Simulation summary

Q: What does r2SCAN+rVV10 on r2SCAN geometries give for one impact of a neutral 35 eV Ar atom on monoclinic HfO₂(1̄11) after fluorination to a coverage of 18.3 F/nm² (normal-incidence trajectory aimed 0.1 Å off the highest atom (F), 0.08 Å from F at height 1.8 Å above the top and 0.69 Å from top-level Hf, slab at 0 K, at the moment the force on the projectile is greatest) (remark: not checked against measurements; one trajectory, not a mean)?
A: The potential energy relative to the slab at rest and the projectile at infinity is 16.41 eV.